crystal  system  theory  remark  log10[k_des(product) (s⁻¹)] at 250 °C
alpha-cristobalite SiO2(101) with 4.9 surface hydroxyls per nm² present as single silanols  reaction O-H* + Ru(EtCp)2 → O-Ru(EtCp)* + EtCpH (Ru(EtCp)2 = bis(ethylcyclopentadienyl)ruthenium) at a full inhibitor layer of (dimethylamino)trimethylsilane (bound by SiMe3(NMe2) + H* → SiC3H9* + C2H7N; 2.5 per nm²), less one molecule per cell,, 1.63 nm² cell, gas at 10 Pa  transition-state theory on optB88-vdW//r2SCAN+rVV10  not checked against measurements; the separated products may be too high; with estimated vibrations  8.2
surface-hydroxylated (-111)-oriented monoclinic HfO2 carrying 2.3 terminally bound and 2.3 bridged OH per nm²  reaction [C6H6N]* + HfCl4 → Cl* + [C6H6N]HfCl3 at a full inhibitor layer of aniline (bound by aniline + OH* → C6H6N* + H2O; 4.6 per nm²), 1.31 nm² cell, gas at 10 Pa  transition-state theory on ωB97M-V//r2SCAN+rVV10  not checked against measurements; with estimated vibrations  12.6